Formula, Symmetry, Method, Computed energy band gap [eV]
LiPbMoF6, P-31c, HSE06, 3.81
YCrAs3, Pmc2_1, HSE06, 0.00
TlGaZrCl6, P-31c, r2SCAN+rVV10, 2.74
Li3As, P6_3/mmc, HSE06, 1.18